compound & space group & case & functional & remark & result & experiment \\
\hline
AuGaSe2 & P42/m & (101) surface, 4.4 Å film & HSE06 & - & average nearest-neighbour interatomic distance 2.333 Å; film thickness (nucleus to nucleus) 3.970 Å; shortest nearest-neighbor distance 2.238 Å & - \\
MnPbTeO6 & P312 & (11-20) facet, thickness t = 5.1 Å & PBEsol & not the ground state & surface formation energy 1.0 J m⁻² & - \\
Zn4CdIn3Ga4 & I4mm & - & HSE06 & doubtful: it includes the strain energy of another functional's geometry & E_f 0.1 eV/atom & - \\
Sr2Pt2Sb3As & Amm2 & - & r²SCAN & - & ρ_calc 8.153 g/cm3; average nearest-neighbour interatomic distance 2.799 Å; unit-cell edge length a 4.957 Å; lattice parameter b 4.661 Å; length of lattice vector c 17.73 Å; avg. distance from As to its 3 NNs 2.687 Å & - \\
InGa3Al3N7 & R3m & neutral gallium vacancy (site 2 of 3), simulation box of 42 atoms & HSE06 & - & calculated occupied-unoccupied gap 0.646 eV; total magnetization of the cell 3 Bohr magnetons; maximum local spin moment 0.623 Bohr magnetons & - \\
corundum-type gallium(III) oxide & - & - & HSE06@PBE & - & calculated band gap E_g 4.4 eV & band gap 5.1 eV (α, corundum) \\
fcc copper & - & substitutional bismuth, 1-in-27 replacement & N12 & doubtful & substitution energy 1.2 eV & - \\
aluminium sulfide (Al2S3) & I41md & - & vdW-DF2 & - & cell volume per atom 25 Å^3/atom & - \\
La2O & P4/mmm & (110) surface, 7.7 Å film & PBEsol & - & WF 2.4 eV & - \\
PdAg5Sn2 & P3m1 & (11-20) facet, thickness t = 7.7 Å & MVS & doubtful & electronic density of states near the Fermi level (within about 0.2 eV) 0.347 states/eV per atom & - \\
Ni5Cu2 & C2/m & - & r²SCAN & - & magnetization M 0.5 μB/atom & - \\
TaNi6Ga & P4/mmm & tungsten atom occupying a tantalum lattice site, 1-in-4 replacement & PBEsol & doubtful: the average over energy may be far from the value at the Fermi level itself, and can even change the other way & electronic density of states near the Fermi level (within about 0.4 eV) 0.448 states/eV per atom & - \\
Zr2Pt2GaBi & I-42d & (1 1 0) facet, thickness t = 11.2 Å & MS0 & - & WF 3.9 eV & - \\
ScSb3Se6 & P1 & neutral Sc-on-Sb antisite (site 3 of 3), 30-atom cell & rVV10 & - & mean radial displacement of the defect's first coordination shell (positive outward) -0.168 Å; displacement d_max of the most displaced host atom 0.222 Å & - \\
TaRhNiCu & I-4m2 & (1 0 0) facet, thickness t = 7.6 Å & HSE12s & - & electronic density of states near the Fermi level (within about 0.2 eV) 0.588 states/eV per atom & - \\
chromium diarsenide (CrAs2) & C2/m & (1 0 0) facet, thickness t = 7.6 Å & PBEsol & - & electronic density of states near the Fermi level (within about 0.2 eV) 0.511 states/eV per atom; spin polarization ratio near the Fermi energy 0.08 %; maximum local spin moment 1.311 Bohr magnetons & - \\